trigonal ordered WS1.5Se0.5 [P3m1], under biaxial strain of +1% in the (0001) plane by HSE06@PBE -> calculated band gap 1.3 eV
tetragonal Sn2CS2 [I4/mmm] by r²SCAN+rVV10 -> formation energy 0.5 eV/atom
InGaN2 [P3m1], +2.4% uniaxial strain along [0001] by PET-OMAD-S+D3(BJ) (machine-learned potential) -> energy relative to the unstrained cell 6.248 meV/atom, uniaxial stress, positive in tension 6.338 GPa
PbTaAsO6 [P312] by HSE06@PBE -> calculated smallest direct gap 2.786 eV
monoclinic Si4GeC3 [Cm], +1.5% [010] uniaxial strain by MACE-MPA-0 (machine-learned potential) -> volume 13 Å³/atom
trigonal Na2AgI3 [P-3m1] by DFT-LDA -> lowest optical phonon at the zone centre (negative if imaginary) 44.97 cm⁻¹
monoclinic Mg2Cd3Co3O8 [Pm] by DFT-LDA (remark: not the ground state) -> net magnetic moment 0.6 μB/atom
orthorhombic AlTaO4 [Cmc21], +1.5% [001] uniaxial strain by GGA-PBE -> energy relative to the unstrained cell 0.835 meV/atom, uniaxial stress, positive in tension 1.472 GPa
trigonal GeC [P3m1] by r²SCAN -> elastic constant C33 471.8 GPa, elastic constant C44 140.8 GPa, Poisson's ratio (Hill average) 0.167, Vickers hardness (empirical estimate) 24.59 GPa, longitudinal speed of sound in a polycrystal 8.305 km/s, transverse speed of sound in a polycrystal 5.253 km/s
orthorhombic BaMgTi2O6 [Pmm2] by MACE-MPA-0+D3(BJ) (machine-learned potential) -> volume 13 Å³/atom
tetragonal TaAg [P4/nmm] by rev-vdW-DF2 -> lowest optical phonon at the zone centre (negative if imaginary) 111.4 cm⁻¹
tetragonal Fe3Pt2Mn [P4/mmm] by GGA-PBEsol (remark: doubtful) -> net magnetic moment 2.0 μB/atom
wurtzite AlN [P63mc], +2.4% uniaxial strain along [11-20], other dimensions held by PET-OMAD-S (machine-learned potential) -> energy relative to the unstrained cell 6.660 meV/atom, uniaxial stress, positive in tension 8.299 GPa
tetragonal Zn5S2Se2Te [I-4m2], +2% [001] uniaxial strain by PBEsol0 -> calculated band gap 2.6 eV
orthorhombic Cd2Zn6SeS5Te2 [Cmm2] by GGA-PBE -> longest distance from Cd to its first shell of neighbours 2.643 Å
hexagonal TaMo3S8 [P-6m2], under biaxial strain of -1% in the (0001) plane by PBE+D3(BJ) -> volume 17 Å³/atom